Simulation summary

gas-phase oxidative addition RhCp + PH3 → RhH(PH2)Cp by r2SCAN-D4//ωB97X-D3(BJ) (remark: the same calculation in ωB97M-V missed its lab check on transition metals' reaction enthalpies) => heat of reaction ΔH at 298 K -234.3 kJ mol⁻¹
the gas-phase ligand exchange TaBr5 + BCl3 → TaBr4Cl + BBrCl2 by ωB97M-V//ωB97X-D3(BJ) (remark: not checked against measurements) => heat of reaction ΔH at 298 K 7.6 kJ mol⁻¹, Gibbs free energy of reaction at 100 °C and 1 bar 1.0 kJ mol⁻¹, Gibbs free energy of reaction at 200 °C and 1 bar -1.0 kJ mol⁻¹, Gibbs free energy of reaction at 300 °C and 1 bar -3.0 kJ mol⁻¹, Gibbs free energy of reaction at 400 °C and 1 bar -5.0 kJ mol⁻¹